- gaseous Si(SiCl3)Cl, name: chloro(trichlorosilyl)silicon: G0W0@ωB97X-D3(BJ)//ωB97X-D3(BJ) binding energy of occupied level 7, counted from the highest, with levels of like energy grouped 14.7 eV, binding energy of occupied level 8, counted from the highest, with levels of like energy grouped 16.5 eV, binding energy of occupied level 9, counted from the highest, with levels of like energy grouped 18.1 eV
- gaseous SiFClBrI, name: bromochlorofluoroiodosilane: G0W0@ωB97X-D3(BJ)//ωB97X-D3(BJ) binding energy of occupied level 7, counted from the highest, with levels of like energy grouped 16.3 eV, binding energy of occupied level 8, counted from the highest, with levels of like energy grouped 16.8 eV, binding energy of occupied level 9, counted from the highest, with levels of like energy grouped 19.1 eV
- gaseous HfCl2(NMe2), name: dichloro(dimethylamido)hafnium: G0W0@ωB97X-D3(BJ)//ωB97X-D3(BJ) (remark: not checked against measurements) binding energy of occupied level 7, counted from the highest, with levels of like energy grouped 12.5 eV, binding energy of occupied level 8, counted from the highest, with levels of like energy grouped 13.3 eV, binding energy of occupied level 9, counted from the highest, with levels of like energy grouped 13.7 eV, binding energy of occupied level 10, counted from the highest, with levels of like energy grouped 14.5 eV, binding energy of occupied level 11, counted from the highest, with levels of like energy grouped 15.7 eV, binding energy of occupied level 12, counted from the highest, with levels of like energy grouped 16.0 eV
- gaseous VBr, name: vanadium monobromide: G0W0@ωB97X-D3(BJ)//ωB97X-D3(BJ) (remark: not checked against measurements) binding energy of occupied level 7, counted from the highest, with levels of like energy grouped 10.9 eV, binding energy of occupied level 8, counted from the highest, with levels of like energy grouped 22.3 eV
- gaseous ZrCl3(NSi2H6), name: trichloro(disilylamido)zirconium: G0W0@ωB97X-D3(BJ)//ωB97X-D3(BJ) (remark: not checked against measurements) binding energy of occupied level 7, counted from the highest, with levels of like energy grouped 13.2 eV, binding energy of occupied level 8, counted from the highest, with levels of like energy grouped 14.1 eV, binding energy of occupied level 9, counted from the highest, with levels of like energy grouped 14.2 eV, binding energy of occupied level 10, counted from the highest, with levels of like energy grouped 14.6 eV, binding energy of occupied level 11, counted from the highest, with levels of like energy grouped 17.7 eV, binding energy of occupied level 12, counted from the highest, with levels of like energy grouped 19.2 eV
- gaseous GeH3Et, name: ethylgermane: G0W0@ωB97X-D3(BJ)//ωB97X-D3(BJ) binding energy of occupied level 7, counted from the highest, with levels of like energy grouped 18.0 eV
- gaseous PCl2(OiPr), name: dichloro(isopropoxy)phosphine: G0W0@ωB97X-D3(BJ)//ωB97X-D3(BJ) binding energy of occupied level 7, counted from the highest, with levels of like energy grouped 13.0 eV, binding energy of occupied level 8, counted from the highest, with levels of like energy grouped 13.4 eV, binding energy of occupied level 9, counted from the highest, with levels of like energy grouped 14.3 eV, binding energy of occupied level 10, counted from the highest, with levels of like energy grouped 14.5 eV, binding energy of occupied level 11, counted from the highest, with levels of like energy grouped 14.6 eV, binding energy of occupied level 12, counted from the highest, with levels of like energy grouped 15.9 eV
- gaseous Pd(allyl)2, name: bis(allyl)palladium: G0W0@ωB97X-D3(BJ)//ωB97X-D3(BJ) (remark: not checked against measurements) binding energy of occupied level 7, counted from the highest, with levels of like energy grouped 10.8 eV, binding energy of occupied level 8, counted from the highest, with levels of like energy grouped 12.0 eV, binding energy of occupied level 9, counted from the highest, with levels of like energy grouped 13.2 eV, binding energy of occupied level 10, counted from the highest, with levels of like energy grouped 13.5 eV, binding energy of occupied level 11, counted from the highest, with levels of like energy grouped 14.7 eV, binding energy of occupied level 12, counted from the highest, with levels of like energy grouped 16.1 eV